{"formula": "Mg2SiO4", "sg": "#164", "case": "(0001)-plane biaxial strain: +1.5%, cell clamped out of plane", "xc": "DFT (PBEsol)", "total energy per atom referenced to zero strain [meV per atom]": 3.215, "mean in-plane stress σ∥ (positive = tensile) [GPa]": 3.598}
{"formula": "NiCuSb2", "sg": "#164", "xc": "PET-OMat-S (machine-learned potential)", "frequency of the lowest Γ-point optical mode (negative values denote imaginary frequencies) [cm-1]": 103.3}
{"formula": "RuNi8", "sg": "#139", "xc": "DFT-LDA", "magnetic moment per atom [μB/atom]": 0.55}
{"formula": "CaLa2VO6", "sg": "#148", "xc": "MACE-MPA-0 (machine-learned potential)", "remark": "without LO-TO splitting", "top zone-centre optical mode [cm-1]": 658}
{"formula": "NbSnPt2Se8", "sg": "P2/m", "xc": "r2SCAN+rVV10", "heat of formation [eV atom⁻¹]": -0.51}
{"formula": "Mg2Cd3O5", "sg": "Imm2", "xc": "DFT (PBEsol)", "heat of formation [eV atom⁻¹]": -1.64}
{"formula": "Sr2AgSb", "sg": "#166", "xc": "HSE06 hybrid DFT", "computed minimum direct band gap [eV]": 0.360}
{"formula": "Sr2Pd3In", "sg": "#166", "xc": "HSE06 hybrid DFT", "remark": "without LO-TO splitting", "top zone-centre optical mode [cm-1]": 195}
{"formula": "TaNbMo", "sg": "I4/mmm", "xc": "HSE06 hybrid DFT", "heat of formation [eV atom⁻¹]": -0.07}
{"formula": "Cs2NaCaF6", "sg": "#225", "case": "under 6 GPa pressure", "xc": "r2SCAN meta-GGA", "average DOS within approximately ±0.2 eV of the Fermi level [states/eV per atom]": 1.817}
{"formula": "L12 Pt3Pd", "case": "fixed Pt3Ag cell", "xc": "HSE06 hybrid DFT", "remark": "doubtful", "mean Fermi speed [10⁵ m/s]": 3.546}
{"formula": "V6WO12", "sg": "R-3", "case": "on the lattice of In6WO12", "xc": "DFT-LDA", "computed bandgap [eV]": 0.00}
{"formula": "HfSn3S4Se4", "sg": "#156", "xc": "HSE06+D3(BJ)", "computed minimum direct band gap [eV]": 1.187}
{"formula": "PdZn7", "sg": "#225", "xc": "DFT (PBEsol)", "computed bandgap [eV]": 0.00}
{"formula": "NbPt4", "sg": "I4/m", "xc": "vdW-DF2", "average DOS within approximately ±0.2 eV of the Fermi level [states/eV per atom]": 1.114}
{"formula": "HfIrGe2", "sg": "P4/nmm", "xc": "DFT (PBEsol)", "average DOS within approximately ±0.2 eV of the Fermi level [states/eV per atom]": 0.391, "polycrystalline shear modulus in the Voigt-Reuss-Hill approximation [GPa]": 83.86, "E_Hill [GPa]": 211.7, "second-order elastic constant C11 [GPa]": 246.1, "second-order elastic constant C12 [GPa]": 122.3, "second-order elastic constant C13 [GPa]": 90.60}
{"formula": "CaAg2SiSe2S2", "sg": "#5", "xc": "HISS", "computed bandgap [eV]": 1.67}
{"formula": "Mg2SnZnO4", "sg": "#25", "xc": "r2SCAN+rVV10", "remark": "without LO-TO splitting", "top zone-centre optical mode [cm-1]": 563}
{"formula": "MgHfZnGa", "sg": "#47", "case": "+0.75% (010) biaxial strain", "xc": "r2SCAN meta-GGA", "frequency of the lowest Γ-point optical mode (negative values denote imaginary frequencies) [cm-1]": 119.2}
{"formula": "TiMoS4", "sg": "R3m", "case": "on the lattice of ZrMoS4", "xc": "rVV10", "computed bandgap [eV]": 0.00}
{"formula": "BaMg2Au2", "sg": "#139", "xc": "r2SCAN meta-GGA", "mean atomic volume [Å³ per atom]": 25.3}
{"formula": "palmierite-type Ba3V2O8", "xc": "OFR2", "heat of formation [eV atom⁻¹]": -3.02}
{"formula": "Sc2AlGaN4", "sg": "#12", "xc": "r2SCAN meta-GGA", "heat of formation [eV atom⁻¹]": -1.44}
{"formula": "h-BN", "case": "uniaxially strained by -0.75% along [1-100]", "xc": "r2SCAN+rVV10", "frequency of the lowest Γ-point optical mode (negative values denote imaginary frequencies) [cm-1]": 51.76}